* monoclinic HfO<sub>2</sub>, strontium at the hafnium position paired with interstitial copper, charge +2, spin 1/2, about C1 symmetry, nucleus: Cu with 4 O at 1.81 to 1.83 Å and 2 Hf at 2.58 to 2.59 Å, part of the defect, 3.7 Å from the atom with the most spin: PBEsol on HSE06 geometries N↑ − N↓ in the atom's Voronoi cell 0.000 electrons
* 4H-SiC, rhenium at the silicon position, 4H polytype, charge +2, spin 1/2, on the quasi-cubic site of Si, about C1 symmetry, nucleus: Si with 4 C at 1.87 to 1.94 Å, 3.18 Å from the atom with the most spin: DD-PBE0 on HSE06 geometries N↑ − N↓ in the atom's Voronoi cell 0.015 electrons